YAu$_2$Ga$_2$ in I4/mmm, no. 139
functional: DFT (r2SCAN)
Au–Ga nearest-neighbor distance: 2.63 Å
Y–Au nearest-neighbor distance: 3.15 Å

C16H12CoO6 in P21/c
functional: r²SCAN+rVV10
hole effective mass along the c axis: 46 m0

La$_3$Ni$_2$Ag$_4$ in C2/m, no. 12
functional: DFT (r2SCAN)
atomic volume: 23 Å³/atom

C13H11ClN2O7 in P-1
functional: r²SCAN+rVV10
DOS effective mass m$_d$* of the conduction band: 9.9 m0
300 K effective density of conduction-band states N$_C$: 7.8e+20 cm⁻³
energy separation to the next conduction band: 0.03 eV
effective hole mass: 39 m0
hole DOS mass m$_{dh}$: 16 m0
effective valence band density of states (300 K): 1.7e+21 cm⁻³

Ba2Ag3AlSn4 in P-4m2
functional: DFT (r2SCAN)
principal component of the electric field gradient at the barium site: 3.83 ×10²¹ V/m²
asymmetry parameter η of the Ba EFG tensor: 0.74
abs(C$_Q$) for Ba: 21.9 MHz
highest Ba NQR frequency: 11.9 MHz
principal component of the electric field gradient at the aluminum site: -1.29 ×10²¹ V/m²
asymmetry parameter η of the Al EFG tensor: 0.00

Ti$_3$IrPdIn$_3$ in P$\bar{6}$, no. 174
functional: DFT (r2SCAN)
atomic volume: 18 Å³/atom

K3Lu2As3 in P21/m
functional: r²SCAN+rVV10
atomic volume: 34 Å³/atom

Eu$_3$P$_6$O$_6$N$_8$ in P$\bar{3}$, no. 147
functional: hybrid DFT (HSE06)
calculated band gap: 3.6 eV

svyatoslavite (CAS2)
functional: DFT (r2SCAN)
pressure coefficient of the band gap dE_g/dP: 61.5 meV/GPa
calculated band gap volume deformation potential: -4.69 eV
calculated dE_g^dir/d ln V: -4.69 eV
K: 76.2 GPa
observed: CaAl2Si2O8 (anorthite, P-1): bulk modulus 84.2 GPa (298 K, adiabatic, Voigt-Reuss-Hill average)

CuAl$_3$P$_2$Se$_2$ in P$\bar{4}$m2, no. 115
functional: DFT (r2SCAN)
ΔE(VB1–VB2): 0.00 eV

NiRhIr in Imm2, no. 44, Ir-193 Moessbauer spectrometry
functional: DFT (r2SCAN)
Ir Mössbauer isomer shift with respect to iridium metal: 0.75 mm/s

K6Na3GaSb4 in P63/mmc
functional: hybrid DFT (HSE06)
calculated smallest direct gap: 1.44 eV
bandgap calculated with spin–orbit coupling (SOC): 1.32 eV
calculated smallest direct gap including spin–orbit coupling (SOC): 1.32 eV

Ca2Pt4Sn3Sb in P-4m2
functional: DFT (r2SCAN)
reflectance (λ = 450 nm): 43 %
reflectance (λ = 550 nm): 61 %
reflectance (λ = 633 nm): 61 %
reflectance (λ = 650 nm): 62 %

Rh$_3$GaB in P6$_3$/mmc, no. 194
functional: DFT (r2SCAN)
worst-axis resistivity scaling figure of merit ρ$_0$ × λ: 11.8 ×10⁻¹⁶ Ω m²

Ca$_2$BiCrO$_6$ in P2$_1$/m, no. 11
functional: r²SCAN+U
average QTAIM atomic volume of Ca: 11.5 Å3
average QTAIM atomic volume of Cr: 8.0 Å3
average QTAIM atomic volume of Bi: 12.1 Å3
average QTAIM atomic volume of O: 13.2 Å3

MgNi$_2$Ge$_2$ in I4/mmm, no. 139
functional: DFT (r2SCAN)
occupation n_3d per Ni atom: 8.9
occupied Ni 3d band center relative to the Fermi level: -2.30 eV
occupation n_4s per Ge atom: 1.5
occupied Ge 4s band center relative to the Fermi level: -9.51 eV
occupation n_4p per Ge atom: 3.4
occupied Ge 4p band center relative to the Fermi level: -3.95 eV

La$_2$MgIr$_2$ in Immm, no. 71
functional: DFT (r2SCAN)
occupation n_5d per La atom: 2.3
occupied La 5d band center relative to the Fermi level: -2.55 eV
occupation n_4f per La atom: 0.2
occupied La 4f band center relative to the Fermi level: -2.01 eV
occupation n_5d per Ir atom: 8.2
occupied Ir 5d band center relative to the Fermi level: -2.41 eV

TaRh$_3$Zn$_2$ in P4/mmm, no. 123
functional: DFT (r2SCAN)
reflectance (λ = 450 nm): 47 %
reflectance (λ = 550 nm): 46 %
reflectance (λ = 633 nm): 49 %
reflectance (λ = 650 nm): 50 %

Nb6RuPt in Pm-3
functional: DFT (r2SCAN)
average QTAIM atomic volume of Nb: 15.3 Å3
average QTAIM atomic volume of Ru: 21.8 Å3
average QTAIM atomic volume of Pt: 23.4 Å3

Ba$_6$Ag$_2$Zn in Fmmm, no. 69
functional: r²SCAN+rVV10
principal component of the electric field gradient at the silver site: 1.79 ×10²¹ V/m²
asymmetry parameter η of the Ag EFG tensor: 0.37
principal component of the electric field gradient at the zinc site: 1.55 ×10²¹ V/m²
asymmetry parameter η of the Zn EFG tensor: 0.00
abs(C$_Q$) for Zn: 4.56 MHz
highest Zn NQR frequency: 1.37 MHz

BaCaAl$_4$O$_8$ in P$\bar{3}$1m, no. 162
functional: DFT (r2SCAN)
DOS effective mass m$_d$* of the conduction band: 0.41 m0
300 K effective density of conduction-band states N$_C$: 6.6e+18 cm⁻³
energy separation to the next conduction band: 1.79 eV
effective hole mass: 4.4 m0
hole DOS mass m$_{dh}$: 7.0 m0
effective valence band density of states (300 K): 4.6e+20 cm⁻³

glaserite-type K$_3$ErV$_2$O$_8$ in P$\bar{3}$m1, no. 164
functional: r²SCAN shifted to the HSE06 gap
long-wavelength refractive index: 1.83
high-frequency dielectric constant: 3.33
589 nm refractive index: 1.86
Δn (long-wavelength limit): 0.072
refractive-index anisotropy at 589 nm: 0.076
Abbe value: 29

Mg2ZrRh3 in P-3m1
functional: DFT (r2SCAN)
average QTAIM atomic volume of Mg: 5.2 Å3
average QTAIM atomic volume of Zr: 12.8 Å3
average QTAIM atomic volume of Rh: 23.6 Å3

Mg3Co2P2 in Cmcm
functional: DFT (r2SCAN)
principal component of the electric field gradient at the cobalt site: -4.66 ×10²¹ V/m²
asymmetry parameter η of the Co EFG tensor: 0.15
abs(C$_Q$) for Co: 47.4 MHz
highest Co NQR frequency: 10.1 MHz

NaTl$_3$V$_2$Cl$_9$ in C2/m, no. 12
functional: r²SCAN+U+rVV10
DOS(E$_F$) (with SOC): 0.23 per eV per atom

HgICl$_2$ in P$\bar{1}$, no. 2
functional: r²SCAN+rVV10
atomic volume: 36 Å³/atom

NaV$_2$O$_6$H in C2/c, no. 15
functional: DFT (r2SCAN)
CBM effective mass: 3.70 m0

KSbO2 in C2/c
functional: r²SCAN shifted to the HSE06 gap
long-wavelength refractive index: 1.91
high-frequency dielectric constant: 3.67
589 nm refractive index: 1.98
Δn (long-wavelength limit): 0.173
refractive-index anisotropy at 589 nm: 0.196
Abbe value: 19

K4Au2SbP in Amm2
functional: r²SCAN+rVV10
calculated smallest direct gap including spin–orbit coupling (SOC): 1.12 eV

Pt$_{14}$AgSb in Cmmm, no. 65
functional: DFT (r2SCAN)
occupation n_5p per Sb atom: 3.1
occupied Sb 5p band center relative to the Fermi level: -5.50 eV

Fr2CoF6 in Fm-3m
functional: r²SCAN+U
energy above hull (E$_{hull}$): 0.0 meV per atom
theoretical density: 5.44 g/cc
DFT+SOC formation energy: -2.475 eV atom⁻¹

CsRbNaI$_3$ in P2$_1$/m, no. 11
functional: r²SCAN+rVV10
atomic volume: 46 Å³/atom